* Ca2InTe2I3 (P3m1): r2SCAN+rVV10 E_f -1.39 eV/atom
* Tc5ZnGa3Si6 (P1): r2SCAN E_f -0.47 eV/atom
* NbOBr₂ (C2, monoclinic): r2SCAN+D4 E_f -1.79 eV/atom
* AgScP2S6 (P-31c): HSE06+D3 E_f -0.79 eV/atom
* Zr₃B₄C (P6₃/mmc, hexagonal): r2SCAN E_f -1.02 eV/atom
* Ti₃IrBe₃Si₂ (P6̄2m, hexagonal): r2SCAN E_f -0.64 eV/atom
* CuScS₂ (P3m1, trigonal): r2SCAN E_f -1.50 eV/atom
* AuReO4 (C2/c): r2SCAN E_f -1.17 eV/atom
* antiperovskite Ni₃CuN: r2SCAN E_f -0.02 eV/atom
* Mo₂Zn₉Al₃ (P3̄m1, trigonal): r2SCAN E_f -0.12 eV/atom
* BaCoRuP₂ (I4̄m2, tetragonal): r2SCAN+rVV10 E_f -0.97 eV/atom
* Ba₃Al₄Ge₄ (Immm, orthorhombic): r2SCAN E_f -0.32 eV/atom
* LaTiNbO₆ (P3, trigonal): r2SCAN E_f -3.39 eV/atom
* ScAlO₃ (P6₃/mmc, hexagonal): r2SCAN E_f -3.56 eV/atom
* ThBeSi (P6₃/mmc, hexagonal): r2SCAN+rVV10 E_f -0.69 eV/atom
* La₂CBr₂ (R3̄m, rhombohedral): rev-vdW-DF2 E_f -1.21 eV/atom